compound; system; functional; remark; min. Ir-Ir bond distance [Å]; Ir-Ir bond length (max) [Å]; distance from surface Ir to the bonded C atom of the adsorbate [Å]
clean Ir(111); "surface Ir atom (bonded to 9 Ir, and to C of the adsorbate; 0.1 Å above the adsorbate-free surface's top heavy atom; one of 2 alike) beside intact adsorbed CH2, surface coverage 0.98 nm⁻²"; r2SCAN+rVV10; at best metastable, as a reacted form is lower; 2.70; 2.78; 2.06